{"compound": "amorphous phase of In-Ga-Zn-O with 3:1:1 cation stoichiometry", "system": "In atom (bonded to 6 O; 2.59 Å from the defect) at interstitial H (charge +1; as a hydroxyl; nearest metals In at 2.4 Å, Zn at 2.5 Å, Zn at 2.6 Å, In at 2.6 Å and In at 2.6 Å)", "method": "r²SCAN", "remark": "such values missed their lab check, which had only other elements; a learned potential made the glass", "QCC C_Q for In-115 [MHz]": 138, "electric field gradient asymmetry parameter": 0.81}
{"compound": "In2O3 (amorphous)", "system": "In atom (bonded to 5 O; 2.66 Å from the defect) at an O vacancy (charge +2; the missing O was bonded to 4 In; nearest metals In at 2.5 Å, In at 2.5 Å, In at 2.5 Å, In at 2.7 Å and In at 3.5 Å)", "method": "HSE06 on r²SCAN geometries", "remark": "such values missed their lab check, which had only other elements; a learned potential made the glass; the sign means little, as η is near 1", "QCC C_Q for In-115 [MHz]": -283}
{"compound": "amorphous In-Ga-Zn oxide (In:Ga:Zn = 1:4:1)", "system": "In atom (bonded to 5 O at 2.07 to 2.20 Å), defect-free, quenched sample 6", "method": "HSE06 on r²SCAN geometries", "remark": "such values missed their lab check, which had only other elements; a learned potential made the glass", "QCC C_Q for In-115 [MHz]": 189}
{"compound": "a-InZnO (In:Zn = 1:2)", "system": "In atom (bonded to 5 O; 3.40 Å from the defect) at an O vacancy (charge +2; the missing O was bonded to 2 In and 2 Zn; nearest metals Zn at 2.1 Å, Zn at 2.3 Å, In at 2.4 Å, In at 2.4 Å and Zn at 2.8 Å)", "method": "HSE06 on r²SCAN geometries", "remark": "such values missed their lab check, which had only other elements; a learned potential made the glass; includes a lasting rearrangement of the glass", "QCC C_Q for In-115 [MHz]": 146}
{"compound": "amorphous phase of In-Ga-Zn-O with 3:2:1 cation stoichiometry", "system": "In atom (bonded to 6 O; 3.91 Å from the defect) at an O vacancy holding one H (charge -1; as H on metal; the missing O was bonded to 2 In and 1 Ga; nearest metals Ga at 1.9 Å, In at 2.3 Å, In at 2.3 Å, In at 3.3 Å and In at 3.5 Å)", "method": "HSE06 on r²SCAN geometries", "remark": "such values missed their lab check, which had only other elements; a learned potential made the glass; it may ionize in a larger cell; metals trap two of the electrons, and in HSE06 such forms are almost never as stable as charge +1; the sign means little, as η is near 1", "QCC C_Q for In-115 [MHz]": -90}
{"compound": "amorphous phase of In-Ga-Zn-O with 1:1:2 cation stoichiometry", "system": "In atom (with a share of the trapped electrons; neighbours O at 2.13, 2.18, 2.31, 2.39 and 2.46 Å; nearest metal Zn at 2.77 Å; 3.63 Å from the defect) at interstitial H (charge -1; as a hydroxyl; nearest metals Zn at 2.4 Å, Zn at 2.4 Å, Zn at 2.5 Å, Zn at 2.8 Å and In at 2.9 Å)", "method": "HSE06 on r²SCAN geometries", "remark": "such values missed their lab check, which had only other elements; a learned potential made the glass; it may ionize in a larger cell; metals trap two of the electrons, and in HSE06 such forms are almost never as stable as charge +1; includes a lasting rearrangement of the glass", "QCC C_Q for In-115 [MHz]": -301, "electric field gradient asymmetry parameter": 0.46}
{"compound": "a-InGaO (In:Ga = 2:1)", "system": "In atom (bonded to 6 O; 3.87 Å from the defect) at an O vacancy (charge +2; the missing O was bonded to 2 In and 1 Ga; nearest metals Ga at 2.0 Å, In at 2.3 Å, In at 2.6 Å, Ga at 2.9 Å and Ga at 3.7 Å)", "method": "r²SCAN", "remark": "such values missed their lab check, which had only other elements; a learned potential made the glass", "QCC C_Q for In-115 [MHz]": -222, "electric field gradient asymmetry parameter": 0.56}
{"compound": "a-InGaO (In:Ga = 1:2)", "system": "In atom (bonded to 5 O; 3.90 Å from the defect) at an O vacancy (charge +2; the missing O was bonded to 1 In and 3 Ga; nearest metals Ga at 1.8 Å, Ga at 2.3 Å, In at 2.8 Å, Ga at 3.2 Å and Ga at 3.5 Å)", "method": "LAK on r²SCAN geometries", "remark": "such values missed their lab check, which had only other elements; a learned potential made the glass; the sign means little, as η is near 1", "QCC C_Q for In-115 [MHz]": -170}